DFT results

monoclinic AgH4GaO4 (space group No. 10), at p = 3 GPa / PBE+D3(BJ) / hole effective mass mh* harmonically averaged over directions 2.250 m_0
PbSnO2Se (space group P4/mmm) / DFT (PBE) (remark: doubtful) / N(E) within ~0.2 eV of EF 0.120 states/eV per atom
monoclinic WHfO5 (space group No. 6), -2% isotropic strain within the (001) plane / PET-OMAD-S (machine-learned potential) / cell volume per atom 13.2 Å^3/atom
hexagonal WRuCN (space group No. 187) / DFT (r2SCAN) / N(E) within ~0.2 eV of EF 0.640 states/eV per atom
WMoS3Se (space group P3m1), -4.5% biaxial strain in the (0001) plane, other dimensions held / HSE06@PBE / computed direct gap Eg,dir 2.103 eV
monoclinic Li5In3O4 (space group No. 12), at p = 5 GPa / DFT (PBE) / N(E) within ~0.4 eV of EF 0.122 states/eV per atom
orthorhombic WTe3O12 (space group No. 25) / DFT (r2SCAN) (remark: doubtful: the average over energy may be far from the value at the Fermi level itself, and can even change the other way) / N(E) within ~0.4 eV of EF 0.203 states/eV per atom
AlBN2 (space group R3m), +2% biaxial strain in the (0001) plane / DFT (PBE) (remark: without LO-TO splitting) / maximum zone-center phonon frequency (no LO-TO splitting) 1003 cm⁻¹